Formula & Symmetry & System & Method & Remark & Isotropic ⁶⁹Ga hyperfine coupling a [MHz] & Axial ⁶⁹Ga hyperfine coupling b (A∥ = a + 2b) [MHz] \\
\hline
wurtzite GaN & P63mc & Sb on N's site, charge +1, spin 1/2, about C1 symmetry, nucleus: Ga with 3 N at 1.89 to 1.91 Å and 1 Sb at 2.48 Å, 2.48 Å from the atom with the most spin & r²SCAN on HSE06 geometries & the isotropic part lacks core polarization; in a test radical the isotropic part was over 25% off the all-electron value & -71.1 & 40.8 \\